DFT results

Formula; Case; Theory; Remark; Result
α-cristobalite SiO2(101) with 4.9 F per nm², then modified (O replaced by 2 F: 3.7 per nm²); recoil ejection of OSiF3 from the surface, COM kick to OSiF3 along the outward normal, E_recoil = 13.1 eV, 1 O-Si bond to slab, group's O at depth 2.54 Å from topmost atom, A_cell = 1.63 nm², T = 0 K, one run; r2SCAN molecular dynamics; -; increase in potential energy at t = 134.38 fs 9.37 eV
fluorinated monoclinic HfO2(-111), with 18.3 F per nm²; one impact of a neutral 25 eV He atom, incident along the normal, aimed at a point 0.1 Å from the highest Hf atom, on a line that passes 0.54 Å from F 1.8 Å above the top and 0.10 Å from Hf at the top, slab at 0 K, depths below the host's highest atom, negative above it; r2SCAN molecular dynamics; one trajectory, not a mean; "increase in potential energy at t = 0.4 fs 0.01 eV; increase in potential energy at t = 2.2 fs 0.10 eV; increase in potential energy at t = 4.1 fs 1.39 eV; increase in potential energy at t = 6.2 fs 10.87 eV; increase in potential energy at t = 7.2 fs 14.40 eV; increase in potential energy at t = 9.4 fs 4.15 eV"